At the r2SCAN+rVV10 level, the band of the Sn-O stretch of OH bonded to Hf and Sn (one mode per cell) at the reacting site after the step Sn-O-H* + HfCl4 → Sn-O-HfCl3* + HCl (earlier: SnCl4 binds at O-H and loses Cl as HCl, then H2O replaces the grafted group's Cl with OH, releasing HCl (three times)) on α-cristobalite SiO2(101) with 4.9 single silanols per nm² (1.6 nm² cell) (remark: such values missed their lab check in r2SCAN+rVV10; the product may have lower forms; less sure, as it couples to atoms that were held) shows a harmonic normal-mode frequency of 506 1/cm.